First-principles data

With PBEsol, we obtain for FeCoNi8 (P4/m) an average DOS within approximately ±0.4 eV of the Fermi level of 1.228 states/eV per atom, a spin polarization around the Fermi energy of -60.06 %, a polycrystalline shear modulus in the Voigt-Reuss-Hill approximation of 109.6 GPa, an isotropic Young's modulus in the Voigt–Reuss–Hill (VRH) scheme of 283.6 GPa, a highest zone-center phonon frequency of the computed cell of 287.7 1/cm and a highest spin moment of any atom of 2.724 Bohr magnetons.
Calculations on IrCu7 (Fm-3m) with HSE06 yield an average DOS within approximately ±0.4 eV of the Fermi level of 0.319 states/eV per atom.
With HSE06+D3(BJ), we obtain for a neutral As monovacancy (VAs) (site 3 of 4) in Te3As4 (C2/m) (calculated in a cell of 42 atoms) an average DOS within approximately ±0.4 eV of the Fermi level of 0.218 states/eV per atom.
With WC, we obtain for Sr2Ca3Pd2 (P-1) an average DOS within approximately ±0.4 eV of the Fermi level of 0.572 states/eV per atom.
With r2SCAN, we obtain for K at the Sr position (KSr) in BaSr4Ca4 (I4/mmm) (1 out of 12) an average DOS within approximately ±0.4 eV of the Fermi level of 1.195 states/eV per atom.
Calculations on a neutral Zr-on-Zn antisite defect (ZrZn) in ZrCo2Zn (P4/mmm) (calculated in a cell of 32 atoms) with OFR2 yield an average DOS within approximately ±0.4 eV of the Fermi level of 0.402 states/eV per atom.
Calculations on a neutral Si-on-Au antisite defect (SiAu) (4-fold site) in Y3Au4Si4 (Immm) (calculated in a cell of 33 atoms) with PBEsol yield an average DOS within approximately ±0.4 eV of the Fermi level of 0.342 states/eV per atom.
With r2SCAN, we obtain for a neutral N monovacancy (VN) (site 2 of 3) in Ti5NbC3N3 (P3m1) (calculated in a cell of 48 atoms) an average DOS within approximately ±0.4 eV of the Fermi level of 0.323 states/eV per atom.
Calculations on Pd substituting for Cu in NbRh2Cu (P4/mmm) (1 in 8) with HSE06 yield an average DOS within approximately ±0.4 eV of the Fermi level of 0.170 states/eV per atom.
Calculations on Li at the Cu position (LiCu) in TaCo4Cu (F-43m) (1 out of 4) with HSE06 yield an average DOS within approximately ±0.4 eV of the Fermi level of 0.355 states/eV per atom, a spin polarization around the Fermi energy of -4.32 %, a total magnetic moment per cell of 25.02 Bohr magnetons and a highest spin moment of any atom of 1.998 Bohr magnetons.
Calculations on Y6AuAg5 (P2/m) with r²SCAN+SOC yield an average DOS within approximately ±0.4 eV of the Fermi level of 0.653 states/eV per atom.
Calculations on Ag substituting for Mg in Mg2PdBi (P4/mmm) (1 in 16) with MS-B86bl yield an average DOS within approximately ±0.4 eV of the Fermi level of 0.343 states/eV per atom.